{"formula": "amorphous indium gallium zinc oxide with an atomic ratio of In:Ga:Zn = 1:4:1", "case": "O atom (bonded to 3 Ga; 3.24 Å from the defect) at an O vacancy (charge 0; the missing O was bonded to 1 In, 1 Ga and 1 Zn; nearest metals Ga at 1.5 Å, In at 1.6 Å, Zn at 2.2 Å, Ga at 3.3 Å and Ga at 3.6 Å)", "xc": "r2SCAN", "remark": "not checked against measurements; a learned potential made the glass; with the core hole its sign may differ", "initial-state O 1s core-level shift (CLS) from the mean O binding energy in the defect-free film [eV]": 0.11, "ΔE_B(O 1s, initial state) with respect to the same site in the defect-free cell [eV]": 0.12}
{"formula": "Si₃N₄ on the polar planes of Al₀.₂₅Ga₀.₇₅N", "case": "Si atom (bonded to 4 N at 1.68 to 1.85 Å; 2.4 Å from the defect's centre; 1.6 Å into the amorphous Si3N4 from the interface at the N face (000-1) of Al0.25Ga0.75N) at an N vacancy (charge +3; 0.8 Å into the Al0.25Ga0.75N from the interface at the N face (000-1) of Al0.25Ga0.75N) in a stack", "xc": "r2SCAN ΔSCF on HSE06 geometries", "remark": "atoms' shifts narrowly missed their lab check; one small model of the interface; a final state kept from drawing electrons into an empty level; the frozen core made Si's shifts 12% too large in test molecules", "ΔBE(Si 2p) vs. the interior mean of defect-free amorphous Si₃N₄ [eV]": 1.63}
{"formula": "Mg-doped zincblende GaN (18.8% cation substitution) with charge-compensating vacancies on 6.25% of the N sites", "case": "fully relaxed Ga₃₉Mg₉N₄₅ supercell, one special quasi-random structure", "xc": "LDA", "remark": "not checked against measurements", "total energy difference with respect to the wurtzite phase [meV per formula unit]": 35.7}
{"formula": "bare wurtzite ZnO(10-10)", "case": "ordered monolayer of the amine C4H11N (R-NH2 → RNH2*, R = butyl)", "xc": "BEEF-vdW on rev-vdW-DF2 geometries", "remark": "this kind of calculation missed its lab check", "optimal packing density among 2.98, 3.98 and 4.47 (lowest energy per molecule) [molecules/nm²]": 2.98}
{"formula": "CH₃CC on Al/Rh-terminated RhAl(110) with 4.9 preadsorbed AlCl per nm²", "case": "lateral cell area: 1.01 nm²", "xc": "RPBE//rev-vdW-DF2", "remark": "the same calculation in rev-vdW-DF2 missed its lab check on clean surfaces", "formation energy relative to CH₄(g) and H₂(g) [eV]": 5.02, "shift in adsorption energy vs. the clean surface (positive if weaker) [eV]": 0.62}
{"formula": "amorphous Ga-Zn oxide (Ga:Zn = 1:5)", "case": "Zn atom (with a share of the trapped electrons; neighbours O at 1.92 and 1.95 Å; nearest metal Zn at 2.48 Å; 1.55 Å from the defect) at an O vacancy (charge 0; the missing O was bonded to 4 Zn; nearest metals Zn at 1.5 Å, Zn at 1.5 Å, Zn at 1.9 Å, Zn at 2.4 Å and Zn at 3.4 Å)", "xc": "HSE06 ΔSCF on r2SCAN geometries", "remark": "not checked against measurements; a learned potential made the glass", "core-electron binding energy shift ΔCEBE of Zn 2p from the Zn mean in the defect-free film [eV]": 0.63}
{"formula": "reaction Rh(EtCp)(chd)(g) + 13/2 O3(g) → Rh(s) + C6H6(g) + 7 CO2(g) + 11/2 H2O(g)", "case": "chd: 1,3-cyclohexadiene", "xc": "RPBE//rev-vdW-DF2", "remark": "this method missed its lab check, putting depositions too far uphill", "E_elec(products) − E_elec(reactants) [eV]": -49.98, "Gibbs reaction energy at 200 °C, all gases at 1 bar each [eV]": -53.82, "Gibbs reaction energy at 300 °C, all gases at 1 bar each [eV]": -54.66, "Gibbs reaction energy at 400 °C, all gases at 1 bar each [eV]": -55.50}
{"formula": "As substituting for the Si atom at a dangling-bond site (three C back bonds) near the interface between SiO₂ and the polar faces of 4H-SiC", "case": "at a depth of 0.8 Å in 4H-SiC, measured from interface 1 between its Si face (0001) and SiO₂", "xc": "r2SCAN", "remark": "one site in one model; shallow levels aren't counted", "favored charge state with the Fermi energy at the 4H-SiC VBM [e]": 1, "lowest-formation-energy charge state at the 4H-SiC conduction band minimum [e]": 0.00}
{"formula": "the transition state of the gas-phase ligand exchange RhCl3 + SiH2I2 → RhCl2I + SiH2ClI", "case": "singlet path", "xc": "ωB97X-D3(BJ)", "magnitude of the imaginary vibrational frequency [cm^-1]": 62, "r_Rh–I (extra reactant–reactant bond) [Å]": 2.71, "Rh–I Mayer BO (additional inter-reactant bond)": 0.53, "Hirshfeld charge of the first reactant fragment [e]": -0.39}
{"formula": "amorphous indium gallium zinc oxide with an atomic ratio of In:Ga:Zn = 1:2:1", "case": "O atom (bonded to 4 In; 2.93 Å from the defect) at an O vacancy with one H 3.9 Å away (charge -1; as H on metal; the missing O was bonded to 1 In, 2 Ga and 1 Zn; the metals nearest to the vacant site are Ga at 1.8 Å, In at 2.0 Å, In at 2.2 Å, Zn at 2.5 Å and In at 3.2 Å)", "xc": "r2SCAN", "remark": "not checked against measurements; a learned potential made the glass; the structure isn't a minimum in HSE06; metals trap two of the electrons, and in HSE06 such forms are almost never as stable as charge +1; without the cell's charged background, about 0.2 eV higher per unit of positive charge; with the core hole its sign may differ", "initial-state O 1s core-level shift (CLS) from the mean O binding energy in the defect-free film [eV]": -0.24, "ΔE_B(O 1s, initial state) with respect to the same site in the defect-free cell [eV]": -0.21}
{"formula": "one adsorbed Ti atom on a (100)-oriented Cu substrate compressed by 1.5% along both in-plane directions", "xc": "transition-state theory on RPBE with r2SCAN+rVV10's prefactor", "remark": "not checked against measurements", "Γ_hop per path in the easiest direction at 25 °C [s⁻¹]": 190000, "Γ_hop per path in the easiest direction at 100 °C [s⁻¹]": 5.5e+06, "Γ_hop per path in the easiest direction at 250 °C [s⁻¹]": 2.5e+08, "Γ_hop per path in the easiest direction at 400 °C [s⁻¹]": 2.1e+09}
{"formula": "ZrO₂ (polar orthorhombic, Pca2_1) co-doped with La on 3.12% and Sc on 3.12% of cation sites, with charge-compensating vacancies on 1.56% of the O sublattice", "case": "fully relaxed, one Zr₃₀LaScO₆₃ SQS, lowest unconstrained polarization switching pathway found for 32 f.u.", "xc": "r2SCAN+rVV10", "transition-state volume per cation [Å^3]": 34.26, "computed VBM–CBM gap (at the transition state) [eV]": 4.1}
{"formula": "quartz (O₂Si)", "sg": "P3₂21, trigonal", "case": "N substitutional on O complexed with an interstitial Li atom, charge -1, spin 1/2, about C1 symmetry, nucleus: O with 2 Si at 1.60 to 1.66 Å, 1.66 Å from the atom with the most spin", "xc": "HSE06", "remark": "this charge is never the stable one", "isotropic part of the ¹⁷O hyperfine tensor [MHz]": -74.4, "A_dip(¹⁷O) (A∥ = A_iso + 2A_dip) [MHz]": -3.24, "C_Q(¹⁷O) [MHz]": -5.86, "η": 0.12, "net unpaired spin inside the atomic Voronoi polyhedron [electrons]": 0.034, "N_s↑ − N_s↓ in the atom's PAW sphere [electrons]": 0.008}
{"formula": "amorphous indium gallium zinc oxide with an atomic ratio of In:Ga:Zn = 2:3:1", "case": "O atom (bonded to 1 In and 2 Ga; to 3 Ga without the defect; 3.59 Å from the defect) at interstitial H (charge -1; as H on metal; nearest metals Ga at 1.5 Å, Ga at 2.4 Å, Ga at 2.8 Å, Ga at 3.1 Å and Ga at 3.3 Å)", "xc": "HSE06 on r2SCAN geometries", "remark": "such values missed their lab check; a learned potential made the glass; usually not the lowest form at this charge; includes a lasting rearrangement of the glass", "¹⁷O quadrupole coupling constant (C_Q) [MHz]": 6.21}
{"formula": "GaN", "case": "Ge substitutional on Ga complexed with a native N interstitial, charge +1, spin 1/2, about C1 symmetry, nucleus: Ga with 4 N at 1.93 to 1.95 Å, 4.54 Å from the atom with the most spin", "xc": "HSE06", "remark": "the isotropic part lacks core polarization", "principal value of A(⁶⁹Ga) closest to zero [MHz]": 12.1, "middle principal value of A(⁶⁹Ga) by magnitude [MHz]": 12.3, "gallium-69 hyperfine parameter along the principal axis of strongest coupling [MHz]": 19.0}
{"formula": "V_O in low-density a-InGaZnO₄ (5.24 g/cm³)", "case": "averaged across sites", "xc": "HSE06 + transition-state theory with r2SCAN prefactors", "remark": "a learned potential made the glass; not checked against measurements", "log10 vacancy hopping rate [s⁻¹], lowest-E_a jump, charge +2, 100 °C": 3.1, "log10 vacancy hopping rate [s⁻¹], lowest-E_a jump, charge +2, 250 °C": 5.9}